DFT results

Compound	Space group	System	Theory	Remark	Result
ferroelectric orthorhombic HfO2	-	Y_Hf center, spin-polarized, total moment 2 μB at charge state +1 and 1 μB at charge state 0	r²SCAN	the same atoms are lower as another defect; one charge would lose its carrier to a band; the host itself traps this carrier about as well; this method missed its lab check	(+1/0) defect level above the top of the valence band -0.12 eV; (+1/0) defect level below the bottom of the conduction band 5.05 eV
cubic GaAs	-	As_i center, charge-state-specific ground-state geometry	HSE	-	(+1/0) defect level above the top of the valence band 0.92 eV; ∂(ε(+1/0) − E_VBM)/∂P -24 meV/GPa; rate of change with pressure of E_C − E_T for the (+1/0) level 141 meV/GPa
zinc blende InP	F-43m	V_P center, spin-polarized, total moment 0 μB at charge state +1 and 1 μB at charge state 0	r²SCAN	one charge is never the lowest (negative U); this method missed its lab check	(+1/0) defect level above the top of the valence band 0.87 eV; (+1/0) defect level below the bottom of the conduction band 0.16 eV
h-BN	P63/mmc	Zr on B's site	HSE	less sure for a partly filled d or f shell; the host's gap may be too narrow; this method missed its lab check	(+1/0) defect level above the top of the valence band 3.69 eV; (+1/0) defect level below the bottom of the conduction band 1.83 eV; (0/-1) defect level above the top of the valence band 4.55 eV; (0/-1) defect level below the bottom of the conduction band 0.96 eV